Calculated properties

amorphous Ta76Mo19Ni5 was studied in DFT (r2SCAN) (remark: a learned potential made the glass; some cells are partly ordered), where its harmonic heat capacity (500 K) equals 0.155 J/(g K) and its harmonic heat capacity (600 K) equals 0.156 J/(g K).
Within DFT (r2SCAN), a-Zr53N32P15 (remark: a learned potential made the glass) is found to have a density of 5.992 g/cm³, a mean coordination of 9.170, a mean bond length of 2.768 Å and a formation energy of -1.401 eV/atom.
amorphous 43.9In2O3-28.8MgO-27.3ZnO (mol%) was studied in r²SCAN+rVV10 (remark: a learned potential made the glass), where its mean Born charge (In) equals 3.16 e, its mean Born charge (Mg) equals 2.03 e, its mean Born charge (O) equals -2.09 e and its mean Born charge (Zn) equals 2.10 e.
Arsenic at the tungsten position in a-W25O75 (site average) was studied in hybrid DFT (HSE06) (remark: this method failed its lab check; a learned potential made the glass; often metastable), where its transition level above valence band (-1/-2) equals 3.61 eV and its transition level below conduction band (-1/-2) equals 0.16 eV.
amorphous Ge12Te51Se37 was studied in r²SCAN with HSE06's shift (remark: a learned potential made the glass), where its refractive index at 1550 nm equals 3.859.
Within DFT (r2SCAN), W71Al29 metallic glass (remark: a learned potential made the glass; some cells are partly ordered; this method failed its lab check) is found to have a total thermal conductivity at 300 K of 4.64 W/(m K), an electronic thermal conductivity at 300 K of 4.17 W/(m K) and a vibrational thermal conductivity at 300 K of 0.47 W/(m K).
amorphous 44.3SrO-19.8Al2O3-35.9SiO2 (mol%) was studied in r²SCAN+rVV10 (remark: a learned potential made the glass), where its Cahill-Pohl minimum thermal conductivity at 300 K equals 0.91 W/(m K), its Cahill-Pohl minimum thermal conductivity at high temperature equals 1.0 W/(m K), its longitudinal speed of sound equals 5.24 km/s and its transverse speed of sound equals 2.82 km/s.
Within r²SCAN+rVV10, amorphous 84HfO2-16SiO2 (mol%) (remark: a learned potential made the glass) is found to have a density of 8.152 g/cm³, a Young's modulus of 126.073 GPa, a mean coordination of the cations of 5.850, a mean bond length of 2.047 Å and a formation energy of -3.589 eV/atom.